DFT results

At the r2SCAN level, O6PbSrTi2 (P4/mmm) (P = 6 GPa) (remark: doubtful) shows a hole effective mass (harmonic mean over directions) of 1.370 m₀.